Calculated properties

| Formula | System | Theory | Remark | Nuclear quadrupole coupling constant C_Q of ⁷¹Ga [MHz] |
|---|---|---|---|---|
| amorphous InGaZnO4 (cooled at 3 K/ps) | Ga atom (bonded to 4 O; 3.33 Å from the defect) at an O vacancy holding one H (charge +1; as H on metal; the missing O was bonded to 2 In and 1 Ga; nearest metals Ga at 1.9 Å, In at 2.0 Å, In at 2.4 Å, Ga at 3.3 Å and Zn at 3.4 Å) | LAK on r2SCAN geometries | such values missed their lab check; a learned potential made the glass | -15.6 |